1. ScBrI2 [P21/m]: r2SCAN+D3(BJ) enthalpy of formation -1.76 eV/atom
2. Ga3In2As4Sb [R3m]: DFT-LDA (remark: doubtful: it includes the strain energy of another functional's geometry) enthalpy of formation -0.19 eV/atom
3. L21 SnPd2Ti: HSE (remark: doubtful: it includes the strain energy of another functional's geometry) enthalpy of formation -0.77 eV/atom
4. LaNi2SbC [Cmcm]: HSE enthalpy of formation -0.33 eV/atom
5. Ag4SrBa [Immm]: HSE enthalpy of formation -0.26 eV/atom
6. RuTa2 [P-3m1]: TPSS (remark: doubtful: it includes the strain energy of another functional's geometry) enthalpy of formation -0.28 eV/atom
7. rock-salt magnesium selenide [Fm-3m]: HSE (remark: doubtful: it includes the strain energy of another functional's geometry) enthalpy of formation -1.40 eV/atom; vs experiment: formation enthalpy = -272 kJ/mol (NaCl type (B1), 298 K)
8. Sr2BN2H [R-3m]: DFT-LDA enthalpy of formation -1.26 eV/atom
9. Ag2SbTe [P-6m2]: HSE enthalpy of formation 0.07 eV/atom
10. La2RuPtSi6 [Amm2]: HSE enthalpy of formation -0.89 eV/atom
11. ZnMgGeSe4 [I-4]: r2SCAN+D3(BJ)-ATM (remark: doubtful: it includes the strain energy of another functional's geometry) enthalpy of formation -0.77 eV/atom
12. Ni3Ir [Pm-3m]: r2SCAN+rVV10 enthalpy of formation 0.08 eV/atom